P4Rh6Sc (11-21) surface in P-6
functional: r2SCAN meta-GGA
E_surf: 1.60 J/m²

Pt2SiY (110) surface in Pnma
functional: r2SCAN meta-GGA
work function Φ: 4.09 eV

BCoW in Pnma
functional: r2SCAN, from the optical spectrum
ω_p,intra: 1.95 eV

loellingite As2Fe, temperature: 300
functional: r2SCAN meta-GGA
lattice thermal conductivity along the most conductive direction at 300 K (BTE, r2SCAN): 41.33 W/m·K
average LTC at 300 K excluding isotope scattering, from r2SCAN Boltzmann transport calculations: 38.30 W/m·K
proportion of heat-carrying phonon scattering due to four-phonon interactions in an r2SCAN BTE calculation at 300 K: 6.0 %
thermal-conductivity-weighted median phonon mean free path at 300 K from r2SCAN BTE calculations: 50.1 nm
lattice thermal conductivity along the a axis at 300 K from the Boltzmann transport equation with r2SCAN: 37.77 W/m·K
lattice thermal conductivity along the b axis at 300 K (BTE, r2SCAN): 35.11 W/m·K

AuI4Rb5 in I4/mmm, temperature: 300, bands: hse06, carriers: holes, doping: 19
functional: strained cells' stresses (r2SCAN+rVV10)
longitudinal elastic modulus (AMSET input): 20 GPa

AlDyO3 perovskite
functional: r2SCAN+rVV10
ε_s: 16.1
experiment: static permittivity 18 (perovskite, ceramic, at microwave frequency)

AgC3N4H2 in Pna21
functional: r2SCAN meta-GGA
E_f: 0.25 eV/atom

C4NZr8 in R-3m
functional: r2SCAN meta-GGA
E_f: -0.99 eV/atom